DFT results

NaWO3F (Cmc21)
functional: r2SCAN
magnetic moment per atom: 0.00 μ_B/atom

CaY4N4 (I4/m)
functional: r2SCAN
magnetic moment per atom: 0.00 μ_B/atom